First-principles data

Calculations on a surface Pt atom (bonded to 9 Pt, and to C of the adsorbate; 0.2 Å above the adsorbate-free surface's top heavy atom; one of 2 alike) beside intact adsorbed C2H4 on pristine Pt(111) (surface coverage 0.94 nm⁻²) with r2SCAN+rVV10 yield a smallest bond length d(Pt–Pt) of 2.73 Å, a Pt-Pt bond length (max) of 2.90 Å and a substrate–adsorbate bond distance d(Pt–C) of 2.09 Å.